At the r2SCAN level, Cr9C7N2 [P-6m2] shows a formation energy of -0.09 eV per atom. At the r2SCAN level, Y4ZnS3 [Pm-3m] (spin-orbit: if heavy) shows a phonon-limited resistivity at 300 K along the best direction in r2SCAN, with any correction for spin-orbit coupling of 51.98 μΩ cm, a ratio of the highest to the lowest resistivity by direction in r2SCAN, with any correction for spin-orbit coupling of 1.00, a phonon-limited resistivity at 77 K by Ziman's formula in r2SCAN, with any correction for spin-orbit coupling of 7.07 μΩ cm, a rise of the phonon-limited resistivity with temperature at 300 K in r2SCAN, with any correction for spin-orbit coupling of 0.372 % per K, a Drude lifetime of the electrons at 300 K in r2SCAN, with any correction for spin-orbit coupling of 13.1 fs and a plasma energy in r2SCAN of 2.68 eV. At the perturbation theory (r2SCAN+U) level, scheelite-type PbMoO4 (temperature: 900, bands: hse06, carriers: electrons, doping: 19) shows an electronic permittivity, as AMSET was given it of 4.9. At the r2SCAN+rVV10 level, La3SnO [Pm-3m] shows a volume of 25.5 Å³ per atom. According to r2SCAN+U, NaCuO2 [Cmcm] (temperature: 300) has a lattice thermal conductivity along c at 300 K by the Boltzmann equation in r2SCAN+U of 16.36 W/(m K). According to r2SCAN+U, Ca2FeOsO6 [Pca21] has a net magnetic moment of 0.00 μB per atom. At the HSE06 level, Na2CuVO4 [Pmn21] shows a theoretical least direct gap of 3.45 eV, a density of 3.43 g/cm³ and an energy above competing phases of 48 meV/atom. At the r2SCAN+rVV10 level, LuTe3 [Cmcm] shows a plasma frequency along b of 0.59 eV, a plasma frequency along c of 7.67 eV and a highest plasma frequency of any direction of 7.67 eV. At the r2SCAN with independent particles and HSE06's gap, where absorption reaches 1 per μm level, Cd2TiNbO6 [R-3] (gap: HSE06, wavelength: 589, thickness: 500) (remark: by direct transitions alone, 0.05 eV above the indirect gap) shows a photon energy at which absorption reaches 1 per μm of 2.86 eV. At the phonons at Γ and the response to a field (r2SCAN) level, Al5C3N [P63/mmc] shows a static permittivity, as AMSET was given it of 17.4 and a polar phonon's effective energy of 83 meV. At the r2SCAN level, Cs4Mg3Cl10 [Cmce] shows a bulk modulus of 19 GPa. At the r2SCAN level, Mn3Ni2Zn [P-3m1] shows a shear modulus of 72 GPa and a Young's modulus of 185 GPa.